Calculated properties

At the r2SCAN level, Cd2HgS3 (I-4m2) shows a calculated band gap of 0.88 eV.

According to HSE06, trigonal Mg3As2 has a calculated band gap of 1.45 eV. Measurements on Mg3As2 (cubic, Ia-3) find a band gap of 2.6 eV.

According to PBEsol, L12 Co3Ta (#221) (under 3 GPa) has a calculated band gap of 0.00 eV.

At the LDA level, BiCdBaF (#129) (+1% uniaxial deformation along [001]) (remark: doubtful: the gap is so narrow that the bands may be crossed or inverted) shows a calculated band gap of 0.11 eV.

According to HSE06@PBE, monoclinic CsH2PO4 (#11) has a calculated band gap of 7.19 eV.

At the HSE06 level, defect chalcopyrite Ga2CdSe4 shows a calculated band gap of 2.42 eV. As measured, it has a band gap of 2.43 eV (single crystal, photoelectric measurements).

According to GW (G₀W₀@PBEsol), GeSiO4 (Cmmm) has a calculated band gap of 5.08 eV.

According to HSE06@PBE, Zr3GeO8 (P-43m) has a calculated band gap of 6.12 eV.